Calculated properties

Within r2SCAN, ScAlN2 (P4/mmm) is found to have a Debye temperature from elastic constants of 1015 K.

Within PBE, the (100) surface of Pt3Ge2 (Cmcm) (7.1 Å film) is found to have a mean density of states in a window of roughly ±0.2 eV centred on E_F of 0.478 states/eV per atom.